Simulation summary

Task: estimate the PBEsol+DMFT result for a (110)-oriented Cs₂Rh₂NiS₄ surface (space group Fmmm) (5.1 Å thick film).
Answer: calculated bandgap energy 0.00 eV